Computed values

Task: estimate the r2SCAN+rVV10 result for C$_{7}$H$_{9}$ClN$_{4}$O$_{2}$ (space group P-1, #2).
Answer: energy above the ground-state hull 391 meV atom⁻¹, cohesive energy of the solid 4.52 eV per atom and density ρ 1.68 g cm⁻³

Q: What does r2SCAN+rVV10 give for C$_{11}$H$_{10}$BrF$_{3}$N$_{2}$O$_{3}$S (space group P-1, #2)?
A: The electron density-of-states effective mass is 6.3 mₑ, the effective DOS N$_{c}$ (T = 300 K) is 4e+20 cm^-3, the spacing of the two lowest CBs is 0.04 eV, the density of states effective mass of holes is 25 mₑ, the valence band effective density of states N$_{v}$ at room temperature is 3.1e+21 cm^-3 and the valence-band separation E$_{v1}$ − E$_{v2}$ is 0.01 eV.

Q: What does r2SCAN+U give for Mn$_{2}$Ti$_{3}$VP$_{6}$O$_{24}$ (space group P1, #1)?
A: The avg. Bader vol. (Mn) is 11.6 Å3, the avg. Bader vol. (Ti) is 7.2 Å3, the avg. Bader vol. (V) is 7.9 Å3, the avg. Bader vol. (P) is 2.8 Å3 and the avg. Bader vol. (O) is 15.5 Å3.

Task: estimate the r2SCAN+rVV10 result for AmFrS$_{2}$ (space group R-3m, #166).
Answer: μ_Am 5.88 Bohr magnetons and μ_S -0.12 Bohr magnetons

Q: What does DFT-r2SCAN give for MoAgNaO$_{4}$ (space group Pnma, #62)?
A: The single-crystal elastic constant C11 is 74.1 GPa, the single-crystal elastic constant C12 is 31.9 GPa, the single-crystal elastic constant C13 is 32.9 GPa, the single-crystal elastic constant C22 is 106 GPa, the single-crystal elastic constant C23 is 40.8 GPa and the single-crystal elastic constant C33 is 70.5 GPa.

Task: estimate the DFT-r2SCAN result for NaKCs$_{2}$H$_{4}$ (space group P2/m, #10).
Answer: electron band mass 0.51 mₑ

Task: estimate the DFT-r2SCAN result for V2WMo (space group Fm-3m).
Answer: spectral reflectance R(λ) at 450 nm 57 %, spectral reflectance R(λ) at 550 nm 58 %, spectral reflectance R(λ) at 633 nm 58 % and spectral reflectance R(λ) at 650 nm 58 %

Task: estimate the DFT-r2SCAN result for RhRu$_{2}$V$_{3}$ (space group P4/mmm, #123).
Answer: Im ε$_{inter}$ at ħω = 0.5 eV 88, Im ε$_{inter}$ at ħω = 0.75 eV 55, Im ε$_{inter}$ at ħω = 1 eV 41, Im ε$_{inter}$ at ħω = 1.25 eV 32, Im ε$_{inter}$ at ħω = 1.5 eV 31 and Im ε$_{inter}$ at ħω = 2 eV 29

Task: estimate the DFT-HSE06 result for Mn$_{4}$Sm$_{8}$Ba$_{5}$O$_{21}$ (space group I4/m, #87) (remark: 4f moments left out).
Answer: largest absolute integrated magnetization in any Mn atomic sphere 3.99 Bohr magnetons

Task: estimate the r2SCAN with spin–orbit coupling result for LaMg3Sb3 (space group R-3).
Answer: r2SCAN+SOC band gap 0.92 eV

Task: estimate the DFT-r2SCAN result for CuZr$_{2}$P (space group Amm2, #38).
Answer: Im ε$_{inter}$ at ħω = 0.5 eV 23, Im ε$_{inter}$ at ħω = 0.75 eV 23, Im ε$_{inter}$ at ħω = 1 eV 21, Im ε$_{inter}$ at ħω = 1.25 eV 15, Im ε$_{inter}$ at ħω = 1.5 eV 16 and Im ε$_{inter}$ at ħω = 2 eV 17

Task: estimate the DFT-r2SCAN result for Co2Ni (space group I41/amd).
Answer: μ_Ni 0.70 Bohr magnetons

Q: What does DFT-r2SCAN give for Cu$_{3}$YSe$_{3}$ (space group R-3, #148)?
A: The single-crystal elastic constant C11 is 117 GPa, the single-crystal elastic constant C12 is 44.0 GPa, the single-crystal elastic constant C13 is 39.5 GPa, the single-crystal elastic constant C33 is 125 GPa, the single-crystal elastic constant C44 is 16.2 GPa and the single-crystal elastic constant C14 is 1.4 GPa.

Task: estimate the DFT-r2SCAN result for ZnPt$_{2}$Ba$_{3}$ (space group Pnma, #62).
Answer: avg. Bader vol. (Ba) 30.6 Å3, avg. Bader vol. (Pt) 38.3 Å3 and avg. Bader vol. (Zn) 20.3 Å3

Task: estimate the DFT-r2SCAN result for Pb$_{3}$Mg$_{5}$K$_{2}$ (space group I4/mmm, #139).
Answer: computed band gap E$_{g}$ 0.00 eV

Task: estimate the DFT-r2SCAN result for AgMgCa (space group C2/m, #12).
Answer: CIELAB lightness 92, CIELAB a* -1, CIELAB b* 3 and CIELAB chroma 4

Q: What does r2SCAN+rVV10 give for SnPd$_{2}$Te$_{3}$ (space group P-3m1, #164)?
A: The single-crystal elastic constant C11 is 104 GPa, the single-crystal elastic constant C12 is 44.6 GPa, the single-crystal elastic constant C13 is 48.3 GPa, the single-crystal elastic constant C33 is 71.6 GPa, the single-crystal elastic constant C44 is 32.9 GPa and the single-crystal elastic constant C14 is 17.4 GPa.

Task: estimate the DFT-r2SCAN result for Sn$_{3}$Ti$_{5}$O (space group P6$_{3}$/mcm, #193).
Answer: computed band gap E$_{g}$ 0.00 eV

Task: estimate the DFT-r2SCAN result for Sn$_{2}$Pd$_{9}$Ti (space group P4/mmm, #123).
Answer: shortest Pd–Pd distance 2.73 angstrom, shortest Ti–Pd distance 2.73 angstrom and shortest Pd–Sn distance 2.81 angstrom

Task: estimate the DFT-r2SCAN result for Sn$_{2}$In$_{3}$PtY$_{3}$ (space group P-62m, #189).
Answer: absorption cross section per particle volume (C$_{abs}$/V) for a small sphere immersed in water, 400 to 700 nm 11 μm²/μm³ and absorption cross section per particle volume (C$_{abs}$/V) for a small sphere immersed in water, 700 to 1350 nm 4.4 μm²/μm³

Task: estimate the r2SCAN+rVV10 result for TiLi$_{2}$Cs$_{2}$S$_{4}$ (space group P4$_{2}$/mcm, #132).
Answer: avg. Bader vol. (Cs) 36.5 Å3, avg. Bader vol. (Li) 3.7 Å3, avg. Bader vol. (Ti) 9.9 Å3 and avg. Bader vol. (S) 37.4 Å3

Q: What does r2SCAN+rVV10 give for C$_{10}$H$_{9}$NO$_{5}$S (space group P-1, #2)?
A: The single-crystal elastic constant C44 is 2.2 GPa, the single-crystal elastic constant C55 is 5.7 GPa, the single-crystal elastic constant C66 is 6.7 GPa, the single-crystal elastic constant C14 is -1.7 GPa, the single-crystal elastic constant C15 is -1.6 GPa and the single-crystal elastic constant C16 is 1.8 GPa.

Q: What does r2SCAN with spin–orbit coupling give for ZrSrK$_{2}$Se$_{4}$ (space group P2/m, #10)?
A: The VB spin splitting is 0.00 meV, the valence-band spin-splitting coefficient α is 0.00 eV Å, the spin splitting Δ$_{CB}$ is 0.00 meV and the spin-splitting parameter α of the conduction band is 0.00 eV Å.

Task: estimate the r2SCAN+rVV10 result for C$_{2}$H$_{10}$Li$_{2}$N$_{2}$O$_{8}$S$_{2}$ (space group C2/c, #15).
Answer: single-crystal elastic constant C44 22.4 GPa, single-crystal elastic constant C55 20.3 GPa, single-crystal elastic constant C66 17.4 GPa, single-crystal elastic constant C15 1.9 GPa, single-crystal elastic constant C25 -0.4 GPa and single-crystal elastic constant C35 2.6 GPa

Q: What does r2SCAN+U give for A-site-ordered perovskite Fe$_{4}$Cu$_{3}$NdO$_{12}$?
A: The modulus of rigidity is 104 GPa, the modulus of elasticity in tension is 268 GPa, the Poisson coefficient is 0.29, the density ρ is 6.15 g cm⁻³, the modulus of hydrostatic compression is 209 GPa and the A$_{U}$ is 0.00.

Task: estimate the r2SCAN+rVV10 result for KLiNbBr6 (space group C2/c).
Answer: electron band mass 6.30 mₑ

Q: What does DFT-HSE06 give for ZrCoKS$_{3}$ (space group Cmcm, #63)?
A: The computed band gap E$_{g}$ is 1.04 eV.

Task: estimate the r2SCAN+rVV10 result for C$_{4}$H$_{13}$N$_{3}$NiO$_{6}$V$_{2}$ (space group P-1, #2).
Answer: θ$_{CW}$ 6.7 K

Task: estimate the r2SCAN+rVV10 result for HgMgTe$_{2}$ (space group P3m1, #156).
Answer: computed direct band gap deformation potential ∂E$_{g}$,dir/∂ln V -2.12 eV and modulus of hydrostatic compression 38.4 GPa

Q: What does DFT-r2SCAN give for GaAu$_{5}$Cu$_{6}$ (space group Cmmm, #65)?
A: The single-crystal elastic constant C11 is 191 GPa, the single-crystal elastic constant C12 is 130 GPa, the single-crystal elastic constant C13 is 144 GPa, the single-crystal elastic constant C22 is 192 GPa, the single-crystal elastic constant C23 is 142 GPa and the single-crystal elastic constant C33 is 162 GPa.

Q: What does DFT-r2SCAN give for Sn$_{8}$Co$_{2}$Ba (space group Cccm, #66)?
A: The density of states at the Fermi level is 0.43 per eV per atom.

Task: estimate the DFT-HSE06 result for PtAgO$_{2}$ (space group C2/m, #12).
Answer: computed minimum direct band gap 1.87 eV, computed SOC-corrected band gap 1.24 eV and computed E$_{g}$^dir (with SOC) 1.91 eV